## BuSH adsorbed on bare Cu(111), coverage 1.14 per nm², intact
r2SCAN+rVV10 results
shortest S-Cu bond length between adsorbate and surface: 2.33 Å
largest change in S-C bond length on adsorption: 0.018 Å